DFT results

When thermal ALD of Rh on Rh(111) using Rh(acac)(CO)2 and H2O2 (doses: 10 Pa for 2 s then 100 Pa for 10 s, with 5 s purges, acac: acetylacetonate) is calculated with a mean-field microkinetic model on r2SCAN+rVV10//rev-vdW-DF2 (worse than guessing on published processes) (remark: this model missed its lab check; the model has no sink for the precursor's carbon, so any that stays limits growth; saturation is unsure, as dense layers rebuild the surface; the slab's lower magnetic state isn't used; self-limited growth), the net growth per cycle (GPC) of Rh at 300 °C is 4.8 atoms/nm².
When the Rh(acac)3/SiH2I2 thermal ALD process for RhSi on Si-terminated RhSi(011) (MnP structure, b < a < c) (doses: 10 Pa for 2 s then 100 Pa for 10 s, with 5 s purges, acac: acetylacetonate) is calculated with a mean-field microkinetic model on rev-vdW-DF2 (worse than guessing on published processes) (remark: this model missed its lab check; growth from the precursor alone may be false; the model has no sink for the precursor's carbon, so any that stays limits growth; some by-products' volatility is assumed; no growth of RhSi, with solid SiO2 favoured; that may be false, as this functional puts deposition too far uphill), the net growth per cycle (GPC) of Rh at 300 °C is 0.099 atoms/nm² and the net growth per cycle (GPC) of Si at 300 °C is 0.13 atoms/nm².